[r2SCAN] c-boron nitride, nearest-neighbor C_B–C_B pair, ground-state structure at each charge state q (remark: the pair may not be bound; not checked against measurements): (2+/+) CTL above the VBM = 3.24 eV, pressure coefficient of the (+2/+1) charge transition level with respect to the valence band edge = 11 meV/GPa, pressure dependence of the (+2/+1) level depth below E_C, d(E_C − E_T)/dP = -8 meV/GPa
[HISS] β-Si3N4 (space group P63/m), Al on Si's site next to C on Si's site, net spin 1 μB at charge -2 and 0 μB at charge -3 (remark: the pair isn't bound at some charges; this method missed its lab check): (2-/3-) CTL above the VBM = 5.29 eV, (2-/3-) CTL below the CBM = 1.34 eV
[DD-r2SCAN] 2H-molybdenum disulfide (space group P6₃/mmc, No. 194), Ti_Mo defect, spin state with total moment 0 μB for defect charge 0 and 1 μB for defect charge -1: (0/-) CTL above the VBM = 0.19 eV, (0/-) CTL below the CBM = 1.18 eV
[r2SCAN] diamond cubic silicon, nearest-neighbor Pt_Si–Al_Si pair, spin state with total moment 0 μB for defect charge +1 and 1 μB for defect charge 0 (remark: this method missed its lab check): (+/0) CTL above the VBM = 0.20 eV, (+/0) CTL below the CBM = 0.57 eV
[r2SCAN+rVV10 with HSE06 band edges] alpha-molybdenum ditelluride, Tiᵢ defect (remark: a lower state may be missing; less sure for a partly filled d or f shell): (2+/0) CTL above the VBM = 0.33 eV, (2+/0) CTL below the CBM = 0.86 eV
[r2SCAN with HSE06 band edges] ordered Hf₀.₅Zr₀.₅O₂ (space group P2₁, No. 4), Re_Zr defect, alloy with an ordered atomic arrangement (remark: spin-orbit coupling matters here, and is left out; less sure for a partly filled d or f shell; an unsure finite-size correction; the host's gap may be too narrow): (3-/5-) CTL above the VBM = 4.84 eV, (3-/5-) CTL below the CBM = 0.86 eV
[DD-r2SCAN] beta-gallium oxide, nearest-neighbor v_Ga–Ca_Ga pair, Ga sites with 4 O ligands, mean bond length 1.84 Å, and 4 O ligands, mean bond length 1.84 Å, net spin moment 4 μB when the charge is +2 and 3 μB when it is +1, metastable geometry at charge +1 (remark: it has rearranged away from the named sites; one charge is never the lowest (negative U); the same atoms are lower as another defect; the spin is unsure): (2+/+) CTL above the VBM = 1.58 eV, (2+/+) CTL below the CBM = 3.96 eV
[DD-RSH-CAM] wurtzite beryllium oxide (space group P6₃mc, No. 186), Auᵢ defect (remark: a lower state may be missing; spin-orbit coupling matters here, and is left out; the carriers may be the host's own; less sure for a partly filled d or f shell; a charge may not be stable; the host's gap may be too wide; this method missed its lab check): (4+/3+) CTL above the VBM = 1.31 eV, (4+/3+) CTL below the CBM = 10.35 eV
[HSE06] Cr on Mo's site beside an adatom of H in free-standing monolayer 2H-MoSe2 (remark: the same atoms are lower as another defect; a charge is only barely stable; such values missed their lab check): (+/0) CTL above the VBM = 0.09 eV, (+/0) CTL below the CBM = 1.89 eV, Fermi-level position of the +1/0 charge-state transition, with the vacuum level as zero = -5.64 eV
[r2SCAN with HSE06 band edges] rhombohedral YOF (space group R-3m), Co on Y's site (remark: less sure for a partly filled d or f shell; the host's gap may be too narrow; this method missed its lab check): (+/0) CTL above the VBM = 1.60 eV, (+/0) CTL below the CBM = 5.04 eV, (0/-) CTL above the VBM = 2.81 eV, (0/-) CTL below the CBM = 3.83 eV, (-/2-) CTL above the VBM = 5.13 eV, (-/2-) CTL below the CBM = 1.50 eV
[DD-PBE0 on r2SCAN geometries] interstitial Mo atom in low-density a-SiO₂, averaged over cells with only the lowest-energy site of each counted (remark: not checked against measurements; the glass is a bond-switching model): (2+/+) CTL above the VBM = 5.33 eV, (+/0) CTL above the VBM = 7.13 eV
[r2SCAN+rVV10+SOC] Al on Se's site in free-standing monolayer InSe (remark: such values missed their lab check): (0/-) CTL above the VBM = 1.38 eV, (0/-) CTL below the CBM = 0.67 eV, Fermi-level position of the 0/-1 charge-state transition, with the vacuum level as zero = -4.86 eV
[HSE06] cubic yttrium oxide, nearest-neighbor Oᵢ–Hf_Y pair, ground-state structure at each charge state q (remark: not checked against measurements): (-/2-) CTL above the VBM = 5.59 eV, pressure coefficient of the (-1/-2) charge transition level with respect to the valence band edge = 24 meV/GPa, pressure dependence of the (-1/-2) level depth below E_C, d(E_C − E_T)/dP = 5 meV/GPa
[r2SCAN] tetragonal strontium titanate, Ni_Ti defect, spin state with total moment 1 μB for defect charge -1 and 2 μB for defect charge -2 (remark: one charge is never the lowest (negative U); depends on the cell's size; may include a distortion of the host itself; this method missed its lab check): (-/2-) CTL above the VBM = 0.74 eV, (-/2-) CTL below the CBM = 1.56 eV
[DD-RSH-CAM] B-Ta2O5 (space group C2/c), Pd on Ta's site (remark: less sure for a partly filled d or f shell; a charge may not be stable; an unsure finite-size correction): (4-/5-) CTL above the VBM = 5.42 eV, (4-/5-) CTL below the CBM = 0.23 eV
[HSE06] ordered Ga₀.₈₇₅Al₀.₁₂₅As (space group F-43m, No. 216), Ni_Al defect, alloy with an ordered atomic arrangement (remark: spin-orbit coupling matters here, and is left out; less sure for a partly filled d or f shell; a charge may not be stable; this method missed its lab check): (-/2-) CTL above the VBM = 1.31 eV, (-/2-) CTL below the CBM = 0.18 eV
[DD-r2SCAN] monoclinic hafnium oxide, nearest-neighbor S_O–C_O pair, ground-state structure at each charge state q (remark: its two charges lie on unlike sites or axes; not checked against measurements): (0/2-) CTL above the VBM = 4.30 eV, pressure coefficient of the (0/-2) charge transition level with respect to the valence band edge = 22 meV/GPa, pressure dependence of the (0/-2) level depth below E_C, d(E_C − E_T)/dP = -15 meV/GPa
[DD-r2SCAN] CuAu-I ordered InGaAs2 (space group P-4m2), Fe on Ga's site, an ordered alloy, in its lowest form at each charge (remark: not checked against measurements): (0/-) CTL above the VBM = 0.46 eV, pressure coefficient of the (0/-1) charge transition level with respect to the valence band edge = 3 meV/GPa, pressure dependence of the (0/-1) level depth below E_C, d(E_C − E_T)/dP = 97 meV/GPa
[r2SCAN+rVV10 with HSE06 band edges] 1T-HfS2 (space group P-3m1), vanadium (V, which isn't a vacancy) on Hf's site (remark: less sure for a partly filled d or f shell; this method missed its lab check): (+/0) CTL above the VBM = 0.31 eV, (+/0) CTL below the CBM = 1.54 eV, (0/-) CTL above the VBM = 0.65 eV, (0/-) CTL below the CBM = 1.21 eV
[HISS] InGaZnO4 (space group P2/m), F on O's site next to interstitial F, with its cations ordered, on the O site with 2 Ga + 2 Zn neighbours at a mean 1.99 Å, net spin 1 μB at charge +1 and 0 μB at charge 0 (remark: this method missed its lab check): (+/0) CTL above the VBM = 0.91 eV, (+/0) CTL below the CBM = 3.13 eV
[r2SCAN] an extra Co atom in amorphous SiO2 of ordinary density, built by bond switching, mean over cells' lowest sites (remark: not checked against measurements; the glass is a bond-switching model): (2+/+) CTL above the VBM = 1.83 eV, (+/0) CTL above the VBM = 4.07 eV, (0/-) CTL above the VBM = 4.78 eV
[r2SCAN with HSE06 band edges] normal spinel magnesium aluminate, Ptᵢ defect (remark: a lower state may be missing; spin-orbit coupling matters here, and is left out; less sure for a partly filled d or f shell; the host's gap may be too narrow; the guest may have taken a host atom's site): (0/2-) CTL above the VBM = 5.70 eV, (0/2-) CTL below the CBM = 1.48 eV
[r2SCAN] zinc-blende indium phosphide (space group F-43m, No. 216), Cr_In defect, ground-state structure at each charge state q: (0/-) CTL above the VBM = 0.84 eV, pressure coefficient of the (0/-1) charge transition level with respect to the valence band edge = 17 meV/GPa, pressure dependence of the (0/-1) level depth below E_C, d(E_C − E_T)/dP = 68 meV/GPa; vs observed: InP (F-43m): defect level above the valence band 0.96 eV (for Cr, acceptor)
[HSE06 + a hydrogenic model with r2SCAN's band mass] BiSbTe₃ (space group P2/m, No. 10), Sn_Bi defect, alloy with an ordered atomic arrangement (remark: an unsure finite-size correction; spin-orbit coupling matters here, and is left out; this method missed its lab check): (0/-) CTL above the VBM = 0.00 eV, (0/-) CTL below the CBM = 0.63 eV
[r2SCAN+rVV10 with HSE06 band edges + a polaron self-interaction correction] zinc-blende CdTe (space group F-43m), Ge on Te's site (remark: spin-orbit coupling matters here, and is left out; may be too deep): (-/2-) CTL above the VBM = 1.31 eV, (-/2-) CTL below the CBM = 0.26 eV
[HSE06] Au adsorbed on free-standing single-layer MoSi₂N₄ (remark: such values missed their lab check): (0/-) CTL above the VBM = 1.49 eV, (0/-) CTL below the CBM = 0.79 eV, Fermi-level position of the 0/-1 charge-state transition, with the vacuum level as zero = -4.30 eV
[HSE06] 4H-silicon carbide, vanadium substitutional on Si neighboring a S substitutional on C, ground-state structure at each charge state q (remark: not checked against measurements): (+/0) CTL above the VBM = 2.84 eV, pressure coefficient of the (+1/0) charge transition level with respect to the valence band edge = 8 meV/GPa, pressure dependence of the (+1/0) level depth below E_C, d(E_C − E_T)/dP = -6 meV/GPa
[DD-r2SCAN] zinc-blende gallium arsenide (space group F-43m, No. 216), nearest-neighbor Ga_As–B_Ga pair, ground-state structure at each charge state q (remark: the spin is unsure): (+/0) CTL above the VBM = 0.19 eV, pressure coefficient of the (+1/0) charge transition level with respect to the valence band edge = -14 meV/GPa, pressure dependence of the (+1/0) level depth below E_C, d(E_C − E_T)/dP = 128 meV/GPa
[r2SCAN with HSE06 band edges] InAl7N8 (space group Cm), Re on Al's site, an ordered alloy, on the 4b site with 4 N neighbours at a mean 1.90 Å (remark: spin-orbit coupling matters here, and is left out; less sure for a partly filled d or f shell; an unsure finite-size correction; the host's gap may be too narrow): (3+/2+) CTL above the VBM = 0.75 eV, (3+/2+) CTL below the CBM = 3.78 eV
[DD-RSH-CAM] tetragonal PbTiO3 (space group P4mm), N on O's site, on the 2c site with 2 Ti neighbours at a mean 1.97 Å (remark: an unsure finite-size correction; this method missed its lab check): (5+/2+) CTL above the VBM = 0.76 eV, (5+/2+) CTL below the CBM = 3.10 eV
[r2SCAN with HSE06 band edges] zinc-blende ZnS (space group F-43m, No. 216), Pᵢ defect (remark: a lower state may be missing; the host's gap may be too narrow): (+/0) CTL above the VBM = 1.39 eV, (+/0) CTL below the CBM = 1.98 eV, (0/-) CTL above the VBM = 2.10 eV, (0/-) CTL below the CBM = 1.28 eV
[G₀W₀@r2SCAN + r2SCAN relaxation energies] Dy2O3 (space group Ia-3), Rh on Dy's site, on the 8a site with 6 O neighbours at a mean 2.28 Å (remark: less sure for a partly filled d or f shell; the host's gap may be too narrow; not converged with the cell's size; not checked against measurements): (+/0) CTL above the VBM = 2.04 eV, (0/-) CTL above the VBM = 3.96 eV